{"compound": "a-In-Zn-O (cation ratio In:Zn = 1:5)", "system": "Zn atom (bonded to 4 O; 3.72 Å from the defect) at interstitial H (charge -1; as H on metal; nearest metals Zn at 1.7 Å, Zn at 1.7 Å, Zn at 2.1 Å, Zn at 2.6 Å and In at 3.1 Å)", "method": "r2SCAN", "remark": "such values missed their lab check; a learned potential made the glass; usually not the lowest form at this charge", "C_Q (e²qQ/h) of ⁶⁷Zn [MHz]": 24.1, "EFG asymmetry parameter η": 0.72}
{"compound": "amorphous Ga-Zn oxide (Ga:Zn = 1:1)", "system": "Zn atom (neighbours O at 1.87, 1.92, 2.02 and 2.08 Å; nearest metal Zn at 2.69 Å; 2.59 Å from the defect) at interstitial H (charge +1; as a hydroxyl; nearest metals Zn at 2.3 Å, Zn at 2.4 Å, Zn at 2.4 Å, Zn at 2.6 Å and Ga at 3.6 Å)", "method": "LAK on r²SCAN geometries", "remark": "such values missed their lab check; a learned potential made the glass", "C_Q (e²qQ/h) of ⁶⁷Zn [MHz]": 20.5, "EFG asymmetry parameter η": 0.79}
{"compound": "a-Ga-Zn-O (cation ratio Ga:Zn = 1:2)", "system": "Zn atom (neighbours O at 1.85, 1.90 and 1.95 Å; nearest metal Zn at 2.87 Å; 2.6 Å from the defect) at an O vacancy (charge +2; the missing O was bonded to 2 Ga and 2 Zn; nearest metals Zn at 2.1 Å, Ga at 2.2 Å, Ga at 2.5 Å, Zn at 2.6 Å and Zn at 3.1 Å)", "method": "r2SCAN", "remark": "such values missed their lab check; a learned potential made the glass; includes a lasting rearrangement of the glass", "C_Q (e²qQ/h) of ⁶⁷Zn [MHz]": 50.7, "EFG asymmetry parameter η": 0.65}